Relaxed structures from a DFT study of these cases:
- a Ga dangling bond (backed by three N) with added O near the interface of SiO2 on the polar faces of GaN
- a Ga dangling bond (backed by three N) near the interface of SiO2 on the polar faces of GaN

They can include metastable forms and reference structures, such as a clean host or a free molecule. Learned potentials proposed many of the starting structures, and made any amorphous part.

A periodic cell (Ga79H5N75O74Si33, charge +1), relaxed in r2SCAN:
266
Lattice="11.4786 0 0 -0.4415 11.4701 0 0.483 -0.349 25.1699" pbc="T T T"
N 2.314 8.911 0.433
N 8.472 7.27 0.522
N 4.613 11.18 0.603
N 9.396 4.249 0.708
N 6.263 4.949 0.742
N 3.235 5.8 0.726
N 0.128 6.543 0.728
N 5.426 8.078 0.692
N 1.911 0.528 0.848
N 10.73 9.632 0.829
N 7.743 10.417 0.84
N 10.334 1.252 0.909
N 7.215 1.993 0.892
N 1.029 3.539 0.855
N 4.131 2.793 0.965
Ga 4.088 9.415 1.21
Ga 3.743 0.954 1.343
Ga 8.028 5.497 1.268
Ga 1.893 7.128 1.262
Ga 10.27 7.804 1.255
Ga 7.214 8.615 1.328
Ga 1.05 10.157 1.318
Ga 6.78 0.18 1.374
Ga 8.996 2.497 1.432
Ga 2.782 4.065 1.442
Ga 11.136 4.804 1.367
Ga 5.014 6.269 1.371
Ga 0.584 1.773 1.494
Ga 5.902 3.257 1.522
Ga 9.473 10.955 1.492
N 1.922 7.124 3.25
N 4.118 9.392 3.222
N 6.781 0.198 3.342
N 3.708 0.971 3.33
N 11.171 4.8 3.332
N 8.083 5.572 3.264
N 5.012 6.331 3.318
N 10.275 7.854 3.251
N 7.215 8.611 3.284
N 1.048 10.147 3.286
N 0.61 1.759 3.42
N 8.978 2.515 3.389
N 5.899 3.27 3.439
N 2.793 4.058 3.379
N 9.443 10.922 3.42
Ga 3.241 5.856 3.946
Ga 0.147 6.602 3.898
Ga 8.532 7.337 3.936
Ga 5.441 8.124 3.92
Ga 2.377 8.889 3.924
Ga 10.767 9.618 3.943
Ga 4.574 11.157 3.946
Ga 1.941 0.459 3.951
Ga 10.314 1.25 4.013
Ga 7.22 1.978 4.005
Ga 4.116 2.761 3.994
Ga 1.026 3.554 3.998
Ga 9.398 4.316 3.964
Ga 6.342 5.077 3.984
Ga 7.661 10.39 3.965
N 1.934 0.473 5.914
N 7.216 2 5.947
N 1.036 3.551 5.942
N 9.403 4.325 5.925
N 6.34 5.09 5.942
N 3.262 5.861 5.903
N 0.165 6.611 5.88
N 8.542 7.357 5.909
N 5.466 8.127 5.903
N 2.389 8.903 5.898
N 10.78 9.643 5.908
N 7.669 10.4 5.927
N 4.585 11.174 5.919
N 10.322 1.251 5.965
N 4.124 2.787 5.95
Ga 3.698 0.987 6.526
Ga 0.625 1.757 6.549
Ga 8.979 2.531 6.544
Ga 2.801 4.09 6.539
Ga 11.178 4.827 6.52
Ga 1.935 7.12 6.52
Ga 10.306 7.871 6.53
Ga 1.059 10.167 6.537
Ga 9.442 10.914 6.531
Ga 6.798 0.213 6.558
Ga 5.907 3.301 6.557
Ga 8.092 5.593 6.6
Ga 5.017 6.355 6.583
Ga 7.227 8.626 6.572
Ga 4.157 9.393 6.554
N 6.818 0.227 8.516
N 3.704 1.013 8.484
N 0.647 1.763 8.531
N 8.974 2.527 8.484
N 5.913 3.318 8.514
N 2.792 4.128 8.487
N 11.177 4.824 8.469
N 1.951 7.137 8.479
N 10.308 7.89 8.496
N 4.185 9.402 8.535
N 1.077 10.19 8.524
N 9.461 10.921 8.487
N 8.087 5.597 8.578
N 5.023 6.355 8.57
N 7.246 8.633 8.553
Ga 0.174 6.609 9.04
Ga 1.98 0.493 9.142
Ga 10.308 1.258 9.051
Ga 4.115 2.837 9.051
Ga 1.043 3.59 9.104
Ga 9.422 4.292 9.14
Ga 2.402 8.905 9.106
Ga 10.784 9.664 9.124
Ga 4.6 11.228 9.09
Ga 7.218 2.024 9.15
Ga 3.251 5.878 9.213
Ga 8.567 7.37 9.214
Ga 5.507 8.111 9.215
Ga 7.708 10.424 9.172
Ga 6.323 5.075 9.254
N 4.06 2.895 10.937
N 10.332 1.27 10.974
N 0.198 6.6 10.952
N 4.582 11.271 11.043
N 7.187 2.024 11.114
N 1.013 3.578 11.084
N 9.419 4.249 11.068
N 2.453 8.953 11.085
N 10.848 9.657 11.11
N 7.771 10.443 11.118
N 3.219 5.924 11.202
N 8.611 7.368 11.227
N 2.013 0.525 11.297
N 6.288 5.063 11.281
N 5.526 8.129 11.252
Ga 0.587 1.78 11.447
Ga 4.234 9.481 11.492
Ga 10.436 7.858 11.624
Ga 6.834 0.229 11.737
Ga 3.84 1.167 11.716
Ga 8.979 2.481 11.748
Ga 5.797 3.216 11.722
Ga 11.158 4.859 11.655
Ga 1.864 7.199 11.696
Ga 1.108 10.174 11.748
Ga 9.543 10.976 11.713
Ga 2.773 4.099 11.799
Ga 8.122 5.527 11.792
Ga 7.319 8.691 11.903
Ga 4.973 6.353 12.001
O 4.91 2.016 13.162
O 0.822 7.986 13.212
H 2.731 3.923 13.308
O 10.665 -0.126 13.378
O 8.881 1.834 13.442
O 11.082 5.467 13.362
O 5.985 11.036 13.357
O 8.412 5.21 13.527
O 1.337 9.337 13.564
O 7.419 8.868 13.71
O 4.805 6.257 13.825
Si 9.657 0.728 14.344
Si 9.801 5.329 14.334
Si 6.89 10.223 14.433
Si 4.918 2.316 14.786
O 6.059 3.474 14.912
O 3.089 7.857 14.905
O 3.294 10.48 14.889
O 8.132 11.142 14.949
Si 2.288 9.221 15.012
O 9.952 4.019 15.249
Si 3.916 6.466 15.157
O 3.444 2.771 15.264
O 2.765 5.313 15.295
O 9.72 6.641 15.304
O 10.525 1.455 15.505
O 5.301 1.007 15.639
O 5.82 9.992 15.65
O 0.906 3.313 15.751
Si 2.424 3.851 15.926
Si 4.523 10.921 15.923
O 7.401 5.638 16.014
Si 10.828 2.951 16.061
Si 6.793 4.129 16.213
O 1.34 9.348 16.259
Si 8.556 6.741 16.418
O 4.737 6.6 16.575
O 8.139 8.31 16.61
O 7.86 3.071 16.791
O 10.369 9.764 16.868
O 5.614 4.276 17.322
O 3.991 10.701 17.427
O 2.66 3.951 17.494
Si 0.349 9.475 17.528
Si 8.886 9.472 17.476
O 10.323 3.016 17.619
O 7.937 10.766 17.685
Si 5.25 5.75 17.899
O 9.107 6.291 17.875
Si 8.767 2.976 18.143
O 0.425 8.082 18.352
O 0.835 10.709 18.474
O 6.589 6.256 18.705
O 8.438 1.609 18.919
Si 2.684 4.722 18.899
Si 7.85 0.111 19.003
O 4.039 5.624 18.957
O 9.245 9.007 18.991
Si 4.254 11.2 18.961
O 6.255 0.096 19.072
O 8.341 4.193 19.14
O 1.399 5.689 19.072
Si 8.131 5.805 19.081
O 3.873 1.105 19.206
Si 0.948 7.155 19.583
O 2.691 3.525 19.959
O 3.822 9.996 19.969
Si 0.62 11.18 20.031
O 2.264 7.842 20.224
Si 3.029 1.988 20.286
Si 9.314 9.954 20.317
O 7.964 10.838 20.341
O 10.522 11.03 20.337
O 1.597 1.199 20.364
O 8.599 6.476 20.471
O 11.228 6.961 20.672
Si 2.736 9.232 20.91
O 1.418 10.17 21.002
Si 9.765 7.243 21.297
O 9.499 8.835 21.448
O 3.946 2.15 21.605
O 5.339 0.048 22.327
O 3.199 8.886 22.429
Si 4.841 1.503 22.772
O 9.661 6.724 22.851
O 5.73 9.003 23.404
O 6.068 2.277 23.508
O 4.913 4.49 23.525
O 11.09 4.611 23.55
O 1.076 7.717 23.549
O 9.785 2.264 23.634
O 8.372 4.44 23.639
O 2.332 5.114 23.566
O 1.14 1.244 23.735
O 6.988 6.606 23.666
O 7.809 -0.204 23.798
O 4.3 6.948 23.806
Si 2.28 8.743 23.776
O 8.347 8.68 23.819
Ga 5.622 10.745 23.771
O 9.937 10.696 23.815
O 3.72 1.114 23.948
Ga 6.611 4.036 23.949
Ga 0.757 5.951 23.93
O 1.702 10.269 23.85
Si 9.804 3.807 24.05
Si 8.54 7.094 23.952
Ga 10.877 0.938 24.1
Si 3.786 5.429 24.097
Si 5.751 7.606 24.089
Si 8.47 10.215 24.235
Si 2.341 0.344 24.256
H 7.677 1.614 25.035
H 1.521 3.144 25
H 11.156 9.398 24.981
H 4.679 2.471 25.117

A periodic cell (Ga79H5N75O74Si33, charge +1), relaxed in r2SCAN:
266
Lattice="11.4786 0 0 -0.4415 11.4701 0 0.483 -0.349 25.1699" pbc="T T T"
N 8.477 7.278 0.521
N 2.316 8.917 0.458
N 4.62 11.187 0.624
N 9.402 4.258 0.728
N 5.426 8.085 0.718
N 6.264 4.956 0.764
N 3.237 5.806 0.753
N 0.135 6.551 0.754
N 10.737 9.638 0.849
N 7.75 10.42 0.85
N 1.915 0.531 0.869
N 10.342 1.259 0.929
N 7.222 2.001 0.909
N 1.034 3.546 0.881
N 4.133 2.802 0.986
Ga 4.092 9.424 1.236
Ga 8.031 5.508 1.281
Ga 1.898 7.137 1.291
Ga 10.274 7.812 1.274
Ga 7.219 8.62 1.341
Ga 1.054 10.163 1.345
Ga 6.789 0.185 1.39
Ga 3.748 0.96 1.361
Ga 9.003 2.506 1.45
Ga 11.143 4.813 1.395
Ga 5.016 6.275 1.397
Ga 0.592 1.779 1.518
Ga 5.906 3.264 1.541
Ga 2.786 4.073 1.472
Ga 9.48 10.96 1.509
N 4.124 9.403 3.245
N 8.091 5.584 3.282
N 5.016 6.342 3.343
N 1.93 7.136 3.278
N 10.286 7.864 3.275
N 7.223 8.619 3.299
N 1.057 10.155 3.31
N 6.79 0.207 3.357
N 3.715 0.982 3.351
N 0.621 1.77 3.443
N 8.988 2.527 3.405
N 2.8 4.073 3.409
N 11.182 4.814 3.359
N 9.454 10.929 3.438
N 5.905 3.28 3.457
Ga 0.159 6.616 3.931
Ga 5.448 8.135 3.942
Ga 1.949 0.466 3.976
Ga 10.324 1.259 4.029
Ga 7.229 1.988 4.016
Ga 4.122 2.773 4.015
Ga 1.034 3.565 4.028
Ga 9.409 4.328 3.983
Ga 6.348 5.088 4.001
Ga 3.247 5.871 3.982
Ga 8.543 7.349 3.957
Ga 2.385 8.9 3.954
Ga 10.779 9.628 3.973
Ga 7.671 10.399 3.978
Ga 4.582 11.167 3.967
N 1.942 0.478 5.937
N 9.422 4.339 5.946
N 3.268 5.886 5.942
N 0.187 6.631 5.919
N 8.557 7.374 5.931
N 5.474 8.141 5.924
N 2.402 8.916 5.924
N 10.8 9.656 5.941
N 7.682 10.412 5.937
N 4.593 11.186 5.938
N 10.334 1.262 5.978
N 7.226 2.013 5.956
N 4.129 2.805 5.969
N 1.046 3.567 5.974
N 6.345 5.105 5.96
Ga 3.703 1.003 6.544
Ga 9.454 10.926 6.545
Ga 6.81 0.225 6.564
Ga 0.636 1.765 6.57
Ga 8.99 2.541 6.552
Ga 5.916 3.311 6.567
Ga 2.812 4.112 6.569
Ga 11.194 4.85 6.553
Ga 8.101 5.605 6.602
Ga 5.027 6.374 6.615
Ga 1.952 7.151 6.58
Ga 10.322 7.885 6.564
Ga 7.233 8.642 6.587
Ga 4.163 9.405 6.587
Ga 1.085 10.173 6.587
N 6.835 0.237 8.516
N 3.705 1.036 8.493
N 0.659 1.772 8.543
N 8.985 2.537 8.489
N 5.924 3.325 8.523
N 2.805 4.162 8.518
N 11.202 4.865 8.512
N 10.332 7.901 8.539
N 9.475 10.933 8.499
N 8.097 5.604 8.573
N 5.034 6.377 8.607
N 1.982 7.19 8.563
N 7.249 8.649 8.564
N 4.196 9.418 8.557
N 1.121 10.185 8.58
Ga 10.321 1.271 9.059
Ga 4.123 2.855 9.063
Ga 1.059 3.598 9.119
Ga 9.436 4.305 9.13
Ga 0.229 6.645 9.095
Ga 10.813 9.693 9.141
Ga 4.606 11.244 9.083
Ga 1.991 0.498 9.183
Ga 7.226 2.029 9.153
Ga 6.337 5.081 9.246
Ga 8.562 7.375 9.195
Ga 7.72 10.437 9.178
Ga 3.261 5.909 9.27
Ga 5.506 8.145 9.259
Ga 2.461 8.938 9.267
N 5.039 -0.12 10.991
N 10.337 1.278 10.982
N 4.063 2.924 10.95
N 9.401 4.221 11.04
N -0.01 6.481 11.018
N 7.188 2.016 11.129
N 1.036 3.556 11.081
N 10.861 9.684 11.111
N 7.77 10.451 11.137
N 8.545 7.356 11.208
N 2.008 0.509 11.295
N 6.324 5.038 11.268
N 3.256 5.942 11.261
N 5.537 8.149 11.276
N 2.611 9.047 11.278
Ga 0.603 1.764 11.451
Ga 10.306 7.936 11.55
Ga 6.811 0.226 11.715
Ga 3.812 1.18 11.692
Ga 8.973 2.482 11.73
Ga 5.798 3.203 11.728
Ga 11.127 4.722 11.707
Ga 4.41 9.634 11.745
Ga 9.546 10.99 11.717
Ga 2.77 4.11 11.819
Ga 8.145 5.504 11.775
Ga 7.311 8.685 11.899
Ga 1.114 10.158 11.91
Ga 5.066 6.335 11.962
O 0.538 7.227 12.235
Ga 2.373 7.374 12.169
O 4.891 1.945 13.159
O 5.763 10.659 13.18
H 2.725 3.872 13.315
O 10.561 -0.098 13.406
O 8.882 1.974 13.46
O 11.141 5.034 13.47
O 8.444 5.15 13.498
O 7.455 8.791 13.72
O 1.132 9.639 13.652
O 4.797 6.178 13.781
Si 9.547 0.78 14.325
Si 9.81 5.196 14.35
O 2.832 7.731 14.282
Si 6.798 10.112 14.382
Si 4.866 2.265 14.778
Si 2.142 9.219 14.802
O 7.888 11.247 14.756
O 6.024 3.417 14.865
O 3.354 10.291 14.87
Si 3.777 6.445 14.994
O 2.652 5.287 15.209
O 9.753 6.588 15.224
O 3.397 2.754 15.262
O 9.819 3.999 15.412
O 5.226 0.922 15.601
O 10.368 1.414 15.574
O 5.817 9.933 15.662
O 0.816 3.235 15.778
Si 2.332 3.822 15.887
O 7.358 5.689 15.9
Si 4.485 10.827 15.926
Si 10.729 2.9 16.134
Si 6.723 4.189 16.127
Si 8.568 6.742 16.318
O 1.508 9.032 16.253
O 4.525 6.767 16.427
O 8.231 8.335 16.515
O 7.723 3.137 16.818
O 10.518 9.674 16.807
O 5.466 4.438 17.126
O 2.572 4.001 17.442
Si 9.017 9.457 17.404
O 3.943 10.625 17.423
Si 0.486 9.329 17.477
O 8.139 10.813 17.597
O 10.217 2.976 17.691
Si 5.142 5.903 17.739
O 9.048 6.269 17.794
Si 8.64 3.013 18.159
O 0.455 7.974 18.364
O 0.988 10.581 18.402
O 6.51 6.359 18.541
O 3.968 5.741 18.829
O 6.338 -0.166 18.944
Si 7.914 0.069 18.914
O 8.275 1.636 18.901
Si 2.697 4.722 18.864
O 9.302 8.975 18.926
Si 4.315 11.068 18.95
Si 8.032 5.865 18.998
O 8.205 4.248 19.134
O 1.382 5.596 19.191
O 4.049 1.024 19.254
Si 0.926 7.081 19.634
O 2.904 3.493 19.862
Si 0.72 11.146 19.923
O 3.874 9.872 19.963
O 1.675 1.192 20.181
Si 3.131 1.946 20.233
Si 9.391 9.941 20.239
O 10.62 10.993 20.206
O 2.21 7.798 20.307
O 8.064 10.85 20.262
O 8.499 6.557 20.383
O 11.159 6.895 20.662
Si 2.753 9.192 20.93
O 1.499 10.215 20.985
Si 9.696 7.239 21.251
O 9.526 8.847 21.401
O 3.916 2.113 21.633
O 5.354 0.041 22.336
O 3.204 8.879 22.46
Si 4.841 1.489 22.787
O 9.576 6.705 22.794
O 5.731 9.007 23.432
O 6.062 2.276 23.519
O 4.91 4.493 23.547
O 9.808 2.278 23.65
O 11.069 4.651 23.564
O 2.331 5.109 23.595
O 1.073 7.722 23.573
O 8.364 4.432 23.664
O 6.973 6.612 23.69
O 7.816 -0.196 23.813
O 1.155 1.252 23.752
O 4.291 6.951 23.834
Si 2.28 8.744 23.803
O 8.362 8.691 23.809
Ga 5.63 10.75 23.792
O 9.948 10.708 23.829
Si 8.526 7.103 23.948
O 1.698 10.269 23.869
O 3.738 1.092 23.977
Ga 6.605 4.033 23.97
Ga 0.764 5.957 23.958
Ga 10.891 0.947 24.121
Si 9.805 3.819 24.07
Si 3.784 5.431 24.125
Si 5.74 7.611 24.118
Si 8.48 10.223 24.243
Si 2.347 0.342 24.277
H 1.53 3.153 25.026
H 11.166 9.403 25.001
H 7.684 1.621 25.052
H 4.676 2.48 25.138

A periodic cell (Ga79H5N75O74Si33, net moment 1 μB), relaxed in r2SCAN:
266
Lattice="11.4786 0 0 -0.4415 11.4701 0 0.483 -0.349 25.1699" pbc="T T T"
N 2.273 8.864 0.445
N 8.437 7.221 0.494
N 4.567 11.124 0.603
N 9.35 4.2 0.701
N 6.22 4.899 0.749
N 3.196 5.751 0.721
N 0.091 6.497 0.718
N 5.385 8.022 0.689
N 10.682 9.579 0.826
N 7.693 10.36 0.827
N 1.859 0.475 0.852
N 10.283 1.205 0.906
N 7.164 1.939 0.897
N 0.981 3.487 0.851
N 4.08 2.741 0.97
Ga 4.047 9.36 1.223
Ga 3.692 0.899 1.345
Ga 7.984 5.454 1.264
Ga 1.852 7.076 1.271
Ga 10.224 7.751 1.251
Ga 7.172 8.558 1.322
Ga 0.998 10.106 1.326
Ga 6.733 0.123 1.379
Ga 8.943 2.448 1.432
Ga 2.734 4.015 1.441
Ga 11.091 4.756 1.363
Ga 4.969 6.218 1.381
Ga 0.534 1.721 1.498
Ga 5.851 3.204 1.531
Ga 9.421 10.902 1.486
N 10.215 7.791 3.241
N 4.059 9.329 3.225
N 6.718 0.134 3.341
N 3.65 0.909 3.329
N 11.11 4.74 3.321
N 8.019 5.516 3.256
N 4.95 6.272 3.324
N 1.864 7.06 3.253
N 7.152 8.55 3.278
N 0.99 10.084 3.285
N 0.55 1.694 3.417
N 8.911 2.455 3.383
N 5.834 3.212 3.444
N 2.735 3.997 3.373
N 9.378 10.859 3.41
Ga 0.084 6.54 3.904
Ga 8.47 7.279 3.938
Ga 5.379 8.063 3.937
Ga 2.316 8.826 3.936
Ga 10.705 9.556 3.942
Ga 1.883 0.395 3.957
Ga 10.249 1.186 4.008
Ga 7.152 1.914 4.009
Ga 4.051 2.698 4.007
Ga 0.968 3.492 3.992
Ga 9.333 4.258 3.956
Ga 6.279 5.017 3.995
Ga 3.181 5.789 3.962
Ga 7.596 10.328 3.971
Ga 4.511 11.093 3.96
N 1.869 0.398 5.908
N 10.241 1.179 5.949
N 7.127 1.926 5.945
N 0.969 3.477 5.921
N 9.32 4.261 5.905
N 6.26 5.024 5.949
N 3.188 5.781 5.913
N 0.087 6.538 5.877
N 8.465 7.296 5.902
N 5.386 8.058 5.919
N 2.316 8.832 5.9
N 10.71 9.575 5.894
N 7.588 10.331 5.929
N 4.509 11.098 5.925
N 4.044 2.714 5.959
Ga 0.552 1.682 6.534
Ga 8.894 2.465 6.524
Ga 11.104 4.738 6.506
Ga 1.86 7.048 6.528
Ga 10.23 7.808 6.534
Ga 9.368 10.837 6.529
Ga 6.713 0.141 6.578
Ga 3.626 0.911 6.552
Ga 5.823 3.233 6.572
Ga 2.717 4.012 6.57
Ga 8.015 5.533 6.602
Ga 4.935 6.285 6.611
Ga 7.149 8.556 6.59
Ga 4.073 9.324 6.589
Ga 0.985 10.097 6.553
N 8.868 2.459 8.447
N 11.092 4.698 8.434
N 6.717 0.149 8.539
N 3.629 0.925 8.503
N 0.558 1.666 8.48
N 5.815 3.248 8.525
N 2.688 4.029 8.519
N 1.862 7.052 8.469
N 10.226 7.825 8.486
N 0.994 10.117 8.523
N 9.377 10.832 8.472
N 7.996 5.542 8.569
N 4.921 6.281 8.597
N 7.155 8.557 8.564
N 4.08 9.328 8.569
Ga 10.221 1.19 8.994
Ga 0.073 6.497 8.989
Ga 4.022 2.745 9.088
Ga 0.935 3.448 9.148
Ga 9.326 4.222 9.107
Ga 1.881 0.421 9.17
Ga 7.129 1.957 9.15
Ga 3.136 5.789 9.245
Ga 8.498 7.308 9.242
Ga 5.411 8.045 9.245
Ga 2.28 8.816 9.155
Ga 10.718 9.593 9.162
Ga 7.627 10.35 9.169
Ga 4.505 11.141 9.157
Ga 6.237 5.006 9.265
N 0.052 6.409 10.846
N 10.171 1.216 10.873
N 3.976 2.793 10.979
N 9.291 4.187 11.023
N 7.087 1.959 11.109
N 0.885 3.373 11.123
N 2.309 8.788 11.1
N 10.736 9.608 11.135
N 7.686 10.374 11.119
N 1.97 0.636 11.172
N 3.09 5.797 11.241
N 8.529 7.306 11.245
N 4.504 11.149 11.156
N 6.199 4.993 11.289
N 5.428 8.072 11.269
Ga 4.041 9.35 11.544
Ga 11.05 4.711 11.602
Ga 9.482 10.948 11.615
Ga 6.767 0.16 11.737
Ga 0.366 1.572 11.713
Ga 8.878 2.432 11.684
Ga 1.648 7.014 11.735
Ga 10.396 7.714 11.719
Ga 3.778 1.07 11.814
Ga 5.713 3.152 11.755
Ga 2.634 3.961 11.827
Ga 8.038 5.471 11.792
Ga 7.239 8.628 11.917
Ga 4.866 6.286 11.981
Ga 0.897 9.611 12.219
O 0.405 7.927 12.932
O 11.083 0.377 13.134
O 4.884 2.036 13.239
H 2.59 3.784 13.341
O 11.113 5.25 13.329
O 6.743 -0.064 13.504
O 9.084 2.045 13.451
O 8.435 5.225 13.52
O 1.896 10.254 13.576
O 7.362 8.964 13.705
O 4.844 6.292 13.804
Si 9.955 0.945 14.239
Si 9.839 5.338 14.299
Si 7.174 10.41 14.417
O 3.101 8.031 14.621
O 8.661 11.089 14.645
Si 4.999 2.433 14.845
O 6.16 3.593 14.859
Si 2.551 9.548 14.887
Si 3.913 6.673 15.065
O 3.844 10.488 15.054
O 9.809 6.729 15.177
O 3.55 2.965 15.33
O 2.777 5.511 15.28
O 9.957 4.143 15.361
O 10.693 1.603 15.513
O 5.439 1.225 15.813
O 0.98 3.505 15.782
O 6.341 10.371 15.818
Si 2.5 4.048 15.929
O 7.492 5.82 15.963
Si 10.92 3.106 16.102
Si 6.867 4.309 16.148
Si 4.915 11.093 16.082
O 1.631 9.534 16.204
Si 8.7 6.888 16.34
O 4.752 6.875 16.481
O 8.393 8.483 16.577
O 7.887 3.25 16.819
O 10.639 9.89 16.871
O 5.643 4.527 17.197
O 2.719 4.163 17.5
Si 0.643 9.573 17.47
Si 9.156 9.614 17.476
O 4.353 10.778 17.559
O 10.394 3.143 17.651
O 8.261 10.953 17.72
Si 5.323 6.012 17.774
O 9.227 6.408 17.802
Si 8.828 3.154 18.146
O 0.658 8.151 18.274
O 1.123 10.763 18.483
O 6.686 6.484 18.572
Si 2.865 4.894 18.909
O 4.155 5.884 18.882
Si 8.111 0.25 19.047
O 8.541 1.795 18.952
Si 8.203 5.992 18.997
O 9.477 9.122 18.996
Si 4.98 -0.234 19.1
O 8.392 4.381 19.128
O 6.532 0.139 19.226
O 1.561 5.793 19.224
O 4.135 1.13 19.35
Si 1.058 7.283 19.595
O 3.073 3.668 19.92
Si 1.321 -0.129 19.989
O 4.102 9.984 20.054
O 1.73 1.428 20.178
Si 3.217 2.106 20.274
O 2.284 8.053 20.307
Si 9.567 10.056 20.33
O 8.634 6.679 20.391
O 8.275 11.01 20.377
O 10.814 11.08 20.355
O 11.274 7.067 20.61
Si 2.914 9.379 20.985
O 1.776 10.527 21.057
Si 9.824 7.341 21.269
O 9.649 8.939 21.478
O 3.941 2.205 21.711
O 5.341 0.043 22.332
O 3.252 8.954 22.522
Si 4.822 1.473 22.826
O 9.648 6.727 22.789
O 5.742 8.958 23.406
O 4.9 4.466 23.512
O 11.048 4.59 23.546
O 1.106 7.65 23.505
O 6.033 2.234 23.6
O 9.756 2.235 23.616
O 8.343 4.419 23.631
O 2.31 5.046 23.561
O 6.965 6.569 23.649
O 1.105 1.205 23.732
O 7.771 -0.242 23.796
O 4.267 6.909 23.799
O 8.34 8.643 23.785
Si 2.261 8.711 23.8
Ga 5.585 10.695 23.778
O 9.899 10.667 23.82
Ga 0.746 5.901 23.927
Si 8.525 7.055 23.912
O 1.591 10.202 23.879
O 3.689 1.011 23.964
Si 9.77 3.774 24.046
Ga 6.586 4.008 23.972
Ga 10.838 0.906 24.102
Si 3.76 5.386 24.092
Si 5.724 7.558 24.086
Si 8.432 10.173 24.224
Si 2.286 0.28 24.26
H 7.61 1.562 25.041
H 1.476 3.086 24.997
H 11.114 9.353 24.979
H 4.648 2.424 25.126
